Computed values

hexagonal MnFe5 intermetallic (space group P6_3mc); r2SCAN; total magnetic moment per atom: 2.70 μB/atom
tetragonal cadmium indium iodide (CdIn4I6) (space group P4/mnc); HSEsol; total magnetic moment per atom: 0.00 μB/atom
beta-V3S; r2SCAN; total magnetic moment per atom: 0.00 μB/atom
211 MAX phase chromium aluminum carbide; PBEsol; total magnetic moment per atom: 0.00 μB/atom
orthorhombic zinc nickel telluride (Zn3NiTe5) (space group Cmc2_1); r2SCAN+rVV10; total magnetic moment per atom: 0.00 μB/atom
rhombohedral BeB12N2 (space group R-3m); r2SCAN+rVV10; total magnetic moment per atom: 0.00 μB/atom
orthorhombic Th8PaNi18Ir27 intermetallic (space group Amm2); r2SCAN; total magnetic moment per atom: 0.00 μB/atom
Al3Si (space group Cmmm); r2SCAN; total magnetic moment per atom: 0.00 μB/atom
trigonal VPt2Al3 intermetallic (space group P-3m1); r2SCAN (remark: the magnetic order is undecided); total magnetic moment per atom: 0.01 μB/atom
tetragonal iron oxide (Fe5O8) (space group P4_32_12); r2SCAN+U; total magnetic moment per atom: 0.31 μB/atom
Y6B (space group Pmma); r2SCAN (remark: the magnetic order is undecided); total magnetic moment per atom: 0.54 μB/atom
triclinic cesium europium oxide (Cs2EuO2) (space group P-1); r2SCAN (remark: the magnetic order is undecided); total magnetic moment per atom: 1.27 μB/atom
rhombohedral nickel thallium lead sulfide (Ni3TlPbS2) (space group R-3m); r2SCAN (remark: the magnetic order is undecided); total magnetic moment per atom: 0.10 μB/atom
orthorhombic yttrium ruthenium oxide (Y2RuO6) (space group P2_12_12_1); r2SCAN; total magnetic moment per atom: 0.00 μB/atom
orthorhombic barium yttrium sulfide (Ba2Y2S5) (space group Pmc2_1); r2SCAN; total magnetic moment per atom: 0.00 μB/atom
monoclinic KAl2SbO6 (space group P2/m); r2SCAN; total magnetic moment per atom: 0.00 μB/atom
orthorhombic strontium tin carbide (SrSnC) (space group Immm); r2SCAN; total magnetic moment per atom: 0.00 μB/atom
orthorhombic Mo3B2C (space group Cmmm); r2SCAN; total magnetic moment per atom: 0.00 μB/atom
triclinic indium tin oxide (In2SnO5) (space group P-1); r2SCAN+rVV10; total magnetic moment per atom: 0.00 μB/atom
Cu4Si3 (space group P21/m); r2SCAN; total magnetic moment per atom: 0.00 μB/atom
tetragonal strontium lanthanum nickel telluride (SrLa2NiTe5) (space group P4/nmm); r2SCAN; total magnetic moment per atom: 0.00 μB/atom
hexagonal tantalum zinc nitride (Ta2Zn4N) (space group P-6); r2SCAN; total magnetic moment per atom: 0.00 μB/atom
cubic ytterbium silicide (Yb2Si) (space group Fm-3m); r2SCAN (remark: the magnetic order is undecided); total magnetic moment per atom: 0.07 μB/atom
monoclinic gallium boride (Ga2B) (space group P2); r2SCAN; total magnetic moment per atom: 0.00 μB/atom